| Crystal | Space group | Case | Method | Result |
|---|---|---|---|---|
| In3GaP4 | Cm | -1% uniaxial strain along [001] | DFT (r2SCAN) | lattice constant a 15.17 Å; lattice constant b 4.098 Å; lattice constant c 7.009 Å; ρ_calc 4.619 g/cm3; average nearest-neighbour interatomic distance 2.456 Å; minimum first-shell coordination distance d_min of In 2.504 Å |
| SnZnS2 | P-6m2, hexagonal | - | DFT-LDA | computed direct gap Eg,dir 0.567 eV |